A surface W atom (bonded to H and 10 W; level with the adsorbate-free surface's top heavy atom; one of 3 alike) beside reacted H2 (split into 2 × H (on W)) on bare W(110) (coverage 0.88 per nm²) was studied in PBEsol ΔSCF on r²SCAN+rVV10 geometries (remark: its lab check passed, but had no case like this; other products may be lower), where its W 4f7/2 core-electron binding energy (CEBE) from E_F on a scale anchored to one measured line equals 31.22 eV and its W 4f7/2 BE shift from the substrate signal equals -0.17 eV.